Computed values

Within HISS, a W-for-Hf substitution (W_Hf) in monoclinic hafnium oxide in P2₁/c, #14 (net spin 2 μB at charge -2 and 1 μB at charge -3, in a metastable form at charge -2) (remark: one charge is never the lowest (negative U); the same atoms are lower as another defect; one vibration describes it poorly; the host also self-traps holes; such values missed their lab check) is found to have a PL FWHM (0 K, hole capture, initial charge -3) of 0.45 eV.